Boltzmann equation in PET-MAD (on a structure that the potential relaxed and DFT didn't) run on scheelite-type yttrium(III) phosphate, temperature: 600 finished: MLIP-BTE mean free path Λ50 at 50% thermal conductivity accumulation at 600 K = 8.2 nm